crystal  space group  system  observed  theory  remark  result
C1 Hf1 Mo1 N1  P31m  point defect In_Mo (3-fold site), 1 out of 9  -  HISS  -  density of states within about 0.4 eV of the Fermi energy 0.188 states/eV per atom
C3 Hf1 Ti5  C2/m  point defect Sc_Hf, 1 out of 4  -  r2SCAN meta-GGA  -  substitution energy 0.45 eV
ordered Sn0.5Si3Ge2.5C  P1  -  -  optB88-vdW  -  density of states within about 0.4 eV of the Fermi energy 0.098 states/eV per atom
Ba2 Bi1 Nb1 O6  R3  point defect Ba_i^0, 30-atom supercell, referenced to the pure elements  -  SCAN+rVV10  doubtful: it includes the strain energy of another functional's geometry  E_form 1.33 eV
Ti3Sn  Pm-3n  neutral Ti-on-Sn antisite, 32-atom cell, Sn-rich  -  HSE06 hybrid DFT  doubtful: it includes the strain energy of another functional's geometry  E_form 1.28 eV
Al2 Au4 Mg1 Y1  R-3m  point defect V_Au^0 (14-fold site), 32-atom supercell, referenced to the pure elements  -  r2SCAN meta-GGA  -  E_form 0.82 eV
Na4SeS3  P3m1  -  -  mTASK  -  m_e* 0.72 m₀
Ca2Pd4Ga3Sn  P-4m2  neutral Sn-on-Pd antisite (site 2 of 3), 30-atom cell, from the pure elements  -  r2SCAN meta-GGA  -  E_form 1.29 eV
Ba1 Pd1 Sr3(110) slab  Cmc2_1  d_slab = 14.8 Å  -  WC  doubtful: it includes the strain energy of another functional's geometry  surface energy per unit area 0.67 J/m²
Ni1 Pd1  -  slab model of the (001) surface, roughly 9 Å in thickness, a {311} face of the cubic parent, outermost palladium substituted with platinum  -  r2SCAN meta-GGA  -  density of states within about 0.2 eV of the Fermi energy 0.819 states/eV per atom; spin polarisation of the electronic states near the Fermi level -64.03 %; max. atomic spin moment m_s 0.995 Bohr magnetons
ordered LaAl2Sn1.5Si0.5  Amm2  -  -  HSE12s+SOC  -  density of states within about 0.4 eV of the Fermi energy 0.495 states/eV per atom
ordered Ga0.6Al0.4Sb  C2  point defect Ge_Al, 1 out of 8  Ga0.6Al0.4Sb (alloy, F-43m): band gap = 1.16 eV (300 K, cast ingot, p-type 8.6e17 to 2.8e18 cm-3, optical)  HSE06 hybrid DFT  -  calculated max. energy gap near E_F 0.896 eV; calculated HOMO-LUMO gap 0.000 eV
Cu1 Hf1 In1 Pt1(110) slab  F-43m  d_slab = 4.6 Å  -  DFT-LDA  -  density of states within about 0.2 eV of the Fermi energy 0.661 states/eV per atom
C2 Sn2 Ta3 Ti1(11-20) slab  P3m1  d_slab = 6.4 Å  -  HSE06 hybrid DFT  -  density of states within about 0.2 eV of the Fermi energy 0.368 states/eV per atom
Al2 C1 Sc4 Si1 Zr2  I4/mmm  -  -  GGA-PBEsol  -  atomic volume 20.5 Å³ per atom
ordered Ga0.75Al0.25P0.25As0.75(11-20) slab  P3m1  d_slab = 7.9 Å  -  HISS+SOC  -  calculated lowest direct bandgap 2.607 eV
Al2 Ni1 Ti1(110) slab  P4/mmm  d_slab = 6.0 Å  -  GGA-PBEsol  -  density of states within about 0.2 eV of the Fermi energy 0.965 states/eV per atom
Mg2 N3 Ta1(110) slab  C2/c  d_slab = 5.0 Å  -  vdW-DF-C09  -  E_vac − E_CBM 2.39 eV
ordered Cs0.5Rb0.5InBr2  C2  -  -  optPBE-vdW  doubtful: this method may have relaxed the cell to another structure than the given one  alloy formation enthalpy from the C2/c parent compounds CsInBr2 and RbInBr2 5.154 meV atom⁻¹
ordered Cd0.25Zn0.75S0.75Se0.25  P3m1  point defect Ga_Cd (next to 4 S), 1 out of 8  -  HSE06 hybrid DFT  -  calculated max. energy gap near E_F 1.089 eV; calculated HOMO-LUMO gap 0.000 eV
Be1 C16 Mg7  Cm  closely spaced dopants  -  mBEEF  doubtful: it includes the strain energy of another functional's geometry  pair interaction energy E_int (negative values indicate attraction) -0.676 eV
Bi1 Ca1 I1 O2  Cmcm  -  -  r2SCAN meta-GGA  -  calculated max. energy gap near E_F 3.321 eV; calculated HOMO-LUMO gap 3.321 eV
lithium fluorosulfonate (LiSO3F)  C2/m  point defect Ni_Li, 1 out of 8  -  rev-vdW-DF2+U  -  total magnetization of the cell 1 Bohr magnetons; max. atomic spin moment m_s 0.973 Bohr magnetons
C14 Laves phase YbCd2(10-10) slab  -  d_slab = 10.2 Å  -  GGA-PBEsol  doubtful  density of states within about 0.2 eV of the Fermi energy 1.860 states/eV per atom